Computed values

[binary-encounter-Bethe (BEB) theory on Hartree-Fock orbitals with an ωB97M-V threshold] gaseous Zr(MeCp), name: (methylcyclopentadienyl)zirconium (remark: not checked against measurements; Hartree-Fock's electronic state may differ from DFT's; a ground state's spin is unsure): peak electron-impact total ionization cross section (TICS) = 19.4 Å², electron energy at the ionization cross section maximum = 64 eV
[ωB97M-V//ωB97X-D3(BJ)] gas-phase dissociation HfCl2(OMe)⁻ → HfCl(OMe) + Cl⁻ (remark: not checked against measurements; the spin-orbit correction may lower a closed shell slightly too much): fragmentation energy at 0 K = 2.38 eV
[r2SCAN+rVV10] freestanding (001)-oriented tetragonal ZrO2 (P42/nmc) thin film with a thickness of 3 cation layers, indexed with a = 3.6 Å, b = 3.6 Å, c = 5.2 Å, no adsorbates (remark: the same calculation in HSE06 missed its lab check; the k-mesh can miss a band edge): ionisation energy from the bulk band edge (mean of both faces) = 7.89 eV
[RPA+rSE@PBEsol//r2SCAN+rVV10] H2S adsorbed on Si0.5Ge0.5(100), with OH on each dimer's Si and H on its Ge, on alternate sides of the row, coverage 0.82 per nm², intact (remark: not checked against measurements; one random arrangement of the alloy): electronic adsorption energy ΔE_ads, exothermic negative = -0.43 eV
[LDA] rutile TiO2 supercell (8 formula units) with 1 In and 1 Ta substituting for Ti atoms, most stable configuration found, fully relaxed cell, monoclinic Cm, parent rutile axes with a ≤ b, monodomain, constant strain, T = 0 K (remark: the same calculation in r2SCAN+rVV10 missed its lab check; a very soft mode makes the permittivity uncertain along one axis; functionals give different space groups; the cell is polar, so this may be a frozen ferroelectric's response; undoped rutile TiO2 comes out much too soft): mean static dielectric constant ε_0 = 234, static dielectric constant ε_0 in the a direction = 296, static permittivity in the b direction = 296, c-axis static κ = 111
[ωB97M-V//ωB97X-D3(BJ) (ωB97X-V for some structures)] gas-phase ligand exchange Ru(Me-amd)2(CO)2 + AlH3 → RuH(Me-amd)(CO)2 + AlH2(Me-amd), Me-amd: N,N'-dimethylacetamidinate (remark: not checked against measurements): Δ_rH(298 K) = -131.7 kJ mol⁻¹, reaction Gibbs free energy (T = 100 °C, p = 1 bar) = -147.5 kJ mol⁻¹, reaction Gibbs free energy (T = 200 °C, p = 1 bar) = -153.0 kJ mol⁻¹, reaction Gibbs free energy (T = 300 °C, p = 1 bar) = -158.7 kJ mol⁻¹, reaction Gibbs free energy (T = 400 °C, p = 1 bar) = -164.5 kJ mol⁻¹
[HSE06] 4H-SiC in P63mc, interstitial Co, 4H polytype, charge +1, spin 1, about C3v symmetry, nucleus: Co with 6 C at 2.12 to 2.29 Å and 6 Si at 2.12 to 2.53 Å, part of the defect and with the most spin (remark: not checked against measurements): ⁵⁹Co nuclear quadrupole coupling constant = -7.73 MHz, η_Q = 0.00
[r2SCAN+rVV10//rev-vdW-DF2] CH3 adsorbed on the Si-terminated CoSi2(111) surface (remark: the same calculation in rev-vdW-DF2 missed its lab check): adsorbate binding energy (negative = attractive) = -2.34 eV, formation energy referenced to gas-phase CH4 and H2 = 0.01 eV
[optB88-vdW//rev-vdW-DF2] surface reaction W(CH3C(CH2)(CH3)N)_ads → W_ads + CH3C(CH2)(CH3)N_ads on W(110) (remark: this method puts whole depositions too far uphill): reaction energy with each species adsorbed separately = -0.22 eV
[r2SCAN with HSE06 band edges + a polaron self-interaction correction] alpha-Si3N4, Bi_Si defect, Wyckoff position 6c, coordinated by 4 N at an average distance of 1.74 Å, most favourable growth conditions, Δμ_Bi = 0 eV and Δμ_Si = -1.6 eV relative to the elemental phases (remark: not converged with the cell's size; not checked against measurements): energy of formation for net charge 0 with the electron chemical potential at the VBM = 6.19 eV
[ωB97M-V/SMD//B3LYP-D4] reaction of the SiO2 model cluster Si(OSiH3)(OH)2-OSiH3 with OH⁻ and N(CH3)4⁺ in water that breaks the Si–O bond, 1 M pre-complexed etchant, +3 explicit H2O, associative route (remark: this method missed its lab check): electronic energy ΔE of the prereaction complex referenced to the free reactants = -95.2 kJ mol⁻¹, relative electronic energy of TS1 (Si–O formation and H transfer, separated reactants set to zero) = -52.2 kJ mol⁻¹, electronic energy of the adduct intermediate relative to the separated reactants = -93.0 kJ mol⁻¹, relative electronic energy of TS2 (Si-O scission, separated reactants as zero) = -62.5 kJ mol⁻¹, electronic energy of the product complex relative to the isolated reactants = -94.4 kJ mol⁻¹
[rev-vdW-DF2] Si-terminated IrSi(011) slab (axes b < a < c) carrying adsorbed CHCCH: net Bader charge of the adsorbate = -1.48 e, ΔΦ (after minus before adsorption) at one adsorbate per 1.57 nm² = -0.20 eV, highest adsorbate normal-mode frequency (harmonic approximation) = 3022 cm^-1